DFT results

[GGA-PBEsol] rhombohedral Sc3IrO6 in R-3, -1% biaxial strain in the (0001) plane: theoretical bandgap = 2.05 eV
[mBEEF] NbNi7 in P-6m2: D(E) averaged from about 0.2 eV below to about 0.2 eV above EF = 1.337 states/eV per atom